Task: estimate the r²SCAN+SOC result for HfInMgZr (space group Pmma, #51) (1/1 superlattice).
Answer: density of states within about 0.4 eV of the Fermi energy 0.780 states/eV per atom

Q: What does PBEsol give for BaCaAg4Ge4 (space group P4/nmm) (2 + 2 superlattice) (remark: doubtful: the k-mesh, or the interpolation on it, may be too coarse)?
A: The density of states within about 0.4 eV of the Fermi energy is 0.332 states/eV per atom.

Task: estimate the HSEsol result for chromium phosphide (space group P6_3/mmc, #194).
Answer: density of states within about 0.4 eV of the Fermi energy 0.298 states/eV per atom

Q: What does r2SCAN give for Zr2CoNiGe2 (space group Pmc21) (1 + 1 superlattice)?
A: The density of states within about 0.4 eV of the Fermi energy is 0.629 states/eV per atom.

Task: estimate the LDA result for tetragonal Mo2B (space group I4/mcm).
Answer: density of states within about 0.4 eV of the Fermi energy 0.648 states/eV per atom

Task: estimate the MS-PBEl result for cobalt distannide (space group I4/mcm, #140).
Answer: density of states within about 0.4 eV of the Fermi energy 0.500 states/eV per atom

Q: What does MGGAC give for La2N4VW (space group P4/mmm, #123) (1/1 superlattice)?
A: The density of states within about 0.4 eV of the Fermi energy is 0.346 states/eV per atom.

Q: What does PBEsol give for ZnSnGePBi (space group P1)?
A: The density of states within about 0.4 eV of the Fermi energy is 0.218 states/eV per atom.

Q: What does PBEsol give for Ba2BiN6Sc (space group P4/mmm, #123) (1/1 superlattice)?
A: The density of states within about 0.4 eV of the Fermi energy is 0.988 states/eV per atom.

Q: What does AM05 give for FeNi2Pd (space group P4/mmm, #123)?
A: The density of states within about 0.4 eV of the Fermi energy is 0.907 states/eV per atom, the spin polarisation near the Fermi level is -59.71 % and the largest local magnetic moment (spin contribution) is 2.939 Bohr magnetons.

Q: What does OFR2 give for Zr3AlC (space group Pm-3m) (remark: doubtful: the average over energy may be far from the value at the Fermi level itself, and can even change the other way)?
A: The density of states within about 0.4 eV of the Fermi energy is 0.505 states/eV per atom.

Task: estimate the SOGGA result for AgCuLa4Pd4 (space group Pmmm, #47) (1/1 superlattice).
Answer: density of states within about 0.4 eV of the Fermi energy 0.729 states/eV per atom

Task: estimate the SCAN+rVV10 result for GaHgNi (space group P4_2/mmc, #131) (remark: doubtful: the average over energy may be far from the value at the Fermi level itself, and can even change the other way).
Answer: density of states within about 0.4 eV of the Fermi energy 0.408 states/eV per atom

Task: estimate the WC result for Ag3Au3Sn2 (space group Pmm2, #25) (1/1 superlattice).
Answer: density of states within about 0.4 eV of the Fermi energy 0.285 states/eV per atom

Task: estimate the HISS result for CaGeNiPdSi (space group P4/nmm, #129) (1/1 superlattice).
Answer: density of states within about 0.4 eV of the Fermi energy 0.369 states/eV per atom

Task: estimate the WC result for CuMoTi2 (space group P4/mmm, #123).
Answer: density of states within about 0.4 eV of the Fermi energy 0.992 states/eV per atom

Task: estimate the PBEsol result for NiRhW (space group Amm2, #38) (1/1 superlattice).
Answer: density of states within about 0.4 eV of the Fermi energy 0.688 states/eV per atom

Task: estimate the WC result for FeGaHfIr (space group F-43m, #216).
Answer: density of states within about 0.4 eV of the Fermi energy 0.326 states/eV per atom

Task: estimate the r2SCAN result for CoGe2Pd (space group P2_1/c, #14) (2/2 superlattice).
Answer: density of states within about 0.4 eV of the Fermi energy 0.347 states/eV per atom

Q: What does TPSS give for CNNbSc (space group P-6m2, #187) (2/2 superlattice)?
A: The density of states within about 0.4 eV of the Fermi energy is 0.359 states/eV per atom.

Task: estimate the PBEsol result for CoTi2Y (space group P2_1/m, #11).
Answer: density of states within about 0.4 eV of the Fermi energy 1.248 states/eV per atom

Q: What does SG4 give for Hf2NZn (space group Cmcm, #63)?
A: The density of states within about 0.4 eV of the Fermi energy is 0.397 states/eV per atom.

Task: estimate the r²SCAN+SOC result for Cu2Ga2HfZr (space group P-6m2, #187) (2/2 superlattice).
Answer: density of states within about 0.4 eV of the Fermi energy 0.622 states/eV per atom

Task: estimate the r2SCAN result for CCdZr2 (space group Cmcm, #63).
Answer: density of states within about 0.4 eV of the Fermi energy 0.404 states/eV per atom

Q: What does WC give for MgZnSi (space group P42/mmc) (1 + 1 superlattice)?
A: The density of states within about 0.4 eV of the Fermi energy is 0.195 states/eV per atom.

Q: What does LDA give for GaIn3PdPt (space group Cmme, #67) (1/1 superlattice) (remark: doubtful)?
A: The density of states within about 0.4 eV of the Fermi energy is 0.357 states/eV per atom.

Q: What does r²SCAN+rVV10 give for tin(II) telluride (space group P6_3/mmc, #194)?
A: The density of states within about 0.4 eV of the Fermi energy is 0.191 states/eV per atom.

Task: estimate the HSE06 result for Heusler Co2FeGa.
Answer: density of states within about 0.4 eV of the Fermi energy 0.512 states/eV per atom, spin polarisation near the Fermi level -50.36 % and largest local magnetic moment (spin contribution) 3.170 Bohr magnetons

Q: What does HSE06 give for BiMnNi6 (space group Fm-3m, #225) (1/1 superlattice)?
A: The density of states within about 0.4 eV of the Fermi energy is 0.332 states/eV per atom, the spin polarisation near the Fermi level is -11.51 % and the largest local magnetic moment (spin contribution) is 4.004 Bohr magnetons.

Task: estimate the rSCAN result for CoGe2Ni3 (space group P4mm, #99).
Answer: density of states within about 0.4 eV of the Fermi energy 0.741 states/eV per atom

Task: estimate the r2SCAN result for CaCu2O3 (space group Pmmn, #59).
Answer: density of states within about 0.4 eV of the Fermi energy 0.278 states/eV per atom

Q: What does SCAN+rVV10 give for NbO4Ru (space group Pmn2_1, #31) (2/2 superlattice)?
A: The density of states within about 0.4 eV of the Fermi energy is 0.366 states/eV per atom.